Li3CeBiAs (No. 12) / DFT-PBEsol / average bond length from As to its 10 closest atoms: 2.897 Å / average bond length from Bi to its 10 closest atoms: 3.012 Å